Calculated properties

* Pca2_1 ZrO₂ (111) slab in vacuum (5 cation layers), polar axis [001], F-substituted surfaces, 1 O per 46 Å² on each face exchanged for 2 F apiece: r2SCAN+rVV10 (remark: not checked against measurements; includes the effect of the field from its faces' net charge; it may have no barrier to the lower form; only metastable) surface excess stress per side of the slab, parallel to the 7.17 Å cell axis (negative if compressive) 1.14 N/m, surface excess stress per side of the slab, at right angles to the 7.17 Å cell axis (negative if compressive) 2.25 N/m, magnitude of the shear component of the excess stress per face along the 7.17 Å axis 0.37 N/m